Crystal	System	Method	Remark	Reactive adsorption energy from the gas (negative if exothermic) [eV]
O2 adsorbed on α-cristobalite SiO2(101) with 4.9 Si-CH3 per nm²	coverage 0.61 per nm², reacted: CH3O2 (with CH3 from the surface, on Si)	rev-vdW-DF2//r2SCAN+rVV10	not checked against measurements; other products may be lower	-1.72